- cuprite Cu2O, complex formed by magnesium incorporated on the copper sublattice and magnesium incorporated on the copper sublattice: r²SCAN (remark: the host may rearrange around Mg_Cu–Mg_Cu(0)) (0/2+) charge transition level above the VBM -0.17 eV
- monoclinic ZrO2 [P21/c], Sr on Zr's site next to Y on Zr's site: PBE0 (remark: the host may rearrange around Sr_Zr–Y_Zr(0); the host may rearrange around Sr_Zr–Y_Zr(-1)) (-/0) charge transition level above the VBM 1.25 eV
- La3InO6 [Cmc21], Mg on La's site, site 8b at 0.2 0.39 0.04: HSE (remark: further charges may be stable) (-/+) charge transition level above the VBM 1.54 eV, (-/+) charge transition level below the CBM 2.74 eV
- PrInO3 [Pnma], F on O's site, site 4c at 0.45 0.25 0.62: r2SCAN with HSE06 band edges (remark: 4f levels left out) (0/+) charge transition level above the VBM 4.19 eV, (0/+) charge transition level below the CBM 0.01 eV